Simulation summary

- RuCl2(CO)3* → RuCl(CO)3* + Cl* on Ru(0001) already carrying 3.9 × 10¹⁴ CH3/cm², A = 1.02 nm²: harmonic transition-state theory on RPBE//rev-vdW-DF2 (remark: may be too fast, as any rise to the separated fragments isn't counted) log10 of the reaction probability per collision from the gas (300 °C, if the layer doesn't block it) 0.0
- elementary step N2H4* → NH2NH* + H* on I-covered Mo(321) with 6.3 preadsorbed I atoms per nm², A = 1.11 nm²: harmonic transition-state theory on optB88-vdW//rev-vdW-DF2 (remark: the same calculation in rev-vdW-DF2 missed its lab check on clean surfaces' barriers; the barrier may be too high, as the path starts above the reactants' lowest state; any barrier to entering the layer is left out) log10 of the reaction probability per collision from the gas (300 °C, if the layer doesn't block it) 0.0
- the reaction HCOOH* → COOH* + H* on Rh(211) precovered with 1.7 (MeCp) per nm², 1.78 nm² cell: harmonic transition-state theory on RPBE//rev-vdW-DF2 (remark: the layer has a lower arrangement that the search missed; any barrier to entering the layer is left out; no saddle, as the path falls straight to the products) log10 of the reaction probability per collision from the gas (300 °C, if the layer doesn't block it) -2.2